Experimentally, unstrained CoNi3 (Fm-3m) has a saturation moment per atom of 0.9 μB (extrapolated to 0 K and infinite field, magnetic induction). At the DFT-r2SCAN level, CoNi3 (space group R-3m) (-1.5% biaxial strain in the (0001) plane) shows a magnetic moment of 1.0 μB/atom.

At the PET-MAD-S 1.6 (machine-learned potential) level, GaAl2Sb3 (space group P3m1, #156) shows a volume of 29 Å³/atom.

At the DFT-PBEsol level, Cu2FeSnSe4 (CFTSe) (space group I-42m, #121) ((001) biaxial strain, ε_∥ = +1.5%, ε_⊥ = 0) shows a density of states within about 0.4 eV of the Fermi level of 0.423 states/eV per atom, a largest spin moment on one atom of 2.969 μB, an energy relative to the unstrained cell of 4.405 meV/atom and a mean in-plane stress, positive in tension of 2.034 GPa.

According to DFT-PBE, cubic strontium magnesium tungstate (remark: doubtful) has an energy relative to the P4/mbm structure of -181.6 meV/atom.